Simulation summary

crystal  functional  remark  result
the reaction CH3NH* → CH3* + NH* on Ru(0001)  RPBE//rev-vdW-DF2  -  activation barrier from the adsorbed reactant 1.37 eV
the reaction BHBr2* → BBr2* + H* on Mo(110)  r2SCAN+rVV10//rev-vdW-DF2  the same calculation in rev-vdW-DF2 missed its lab check; only an estimate, as no saddle converged; a reactant or product has no intact minimum; further bonds break past the saddle  activation barrier from the adsorbed reactant 0.53 eV; energy of the transition state relative to the gas-phase reactant -2.51 eV